First-principles data

| Crystal | Symmetry | Method | Result |
|---|---|---|---|
| ZnRh<sub>3</sub>Fe<sub>2</sub> | P-3m1, trigonal | r2SCAN | density 10.08 g/cm³; energy above competing phases -6 meV/atom; cohesive energy 4.89 eV/atom; states at Fermi level 0.12 per eV per atom |
| Be<sub>3</sub>CdSe<sub>4</sub> | I-42m, tetragonal | r2SCAN+rVV10 | bulk modulus 73 GPa |